Simulation summary

non-crystalline silicon oxycarbide containing 9 atom % C but no H (simulation cell Si42C10O64), reaction Si-O + H2 → Si-H + H-O of one molecule with one Si-O bond, one 1.7 Å bond screened for a low transition-state energy, first shell of attacked Si: 3 O and 1 C, of leaving O: 2 Si at 125° from the bond, results at the TS geometry by r²SCAN+rVV10 (remark: the glass is a bond-switching model) -> QTAIM charge of the attacked Si center 3.04 e, Bader effective charge of the departing O atom -1.51 e, atoms-in-molecules (AIM) net charge of the molecule's attacking hydrogen -0.50 e, Bader effective charge of the H atom that undergoes transfer 0.46 e
hydrogenated amorphous silicon carbonitride (SiCN:H) with 39% H (modelled as Si36N22C28H54), reaction Si-C + HF → Si-F + H-C of one molecule with one Si-C bond, at one 1.85 Å bond picked as typical, with the attacked Si bonded to 1 H, 1 N and 2 C, and the leaving C to 1 H and 3 Si at angles of 106°, 110° and 116° to the bond, before the molecule comes by r²SCAN+rVV10 (remark: the glass is a bond-switching model) -> QTAIM charge of the attacked Si center 2.83 e, Bader effective charge of the departing C atom -2.12 e
hydrogenated amorphous silicon nitride (SiN:H) with 20% H (modelled as Si44N62H26), reaction Si-H + H2S → Si-SH + H2 of one molecule with one Si-H bond, at one 1.47 Å bond picked as typical, with the attacked Si bonded to 1 H and 3 N, and the leaving H to 1 Si, before the molecule comes by r²SCAN+rVV10 (remark: the glass is a bond-switching model) -> QTAIM charge of the attacked Si center 2.98 e, Bader effective charge of the departing H atom -0.67 e
Si27C18O45H54 supercell representing low-k OSG (SiCOH) with 2 terminal methyls per 3 Si, reaction Si-O + CH3OH → Si-OCH3 + H-O of one molecule with one Si-O bond, representative site, bond length 1.62 Å, first shell of attacked Si: 3 O + 1 C, first shell of leaving O: 2 Si at 150° to the bond, transition-state value by r²SCAN+rVV10 (remark: the glass is a bond-switching model) -> QTAIM charge of the attacked Si center 3.16 e, Bader effective charge of the departing O atom -1.55 e, Bader charge of the oxygen from the molecule -1.35 e, Bader effective charge of the H atom that undergoes transfer 0.66 e